tetragonal Pd3IrY4 (P4/mmm) / r2SCAN / ħω_p 5.66 eV / Fermi velocity vF (rms) 6.90 ×10⁵ m/s / figure of merit ρ0λ 11.0 ×10⁻¹⁶ Ω m² / lowest Drude plasma frequency 5.24 eV / maximum plasma energy ħω_p 5.86 eV / best-axis ρλ 9.99 ×10⁻¹⁶ Ω m²
tetragonal Ga5IrSc2 (I4/mmm) / r2SCAN / ħω_p 5.74 eV / Fermi velocity vF (rms) 6.95 ×10⁵ m/s / figure of merit ρ0λ 11.0 ×10⁻¹⁶ Ω m² / lowest Drude plasma frequency 5.33 eV / maximum plasma energy ħω_p 5.94 eV / best-axis ρλ 10.4 ×10⁻¹⁶ Ω m²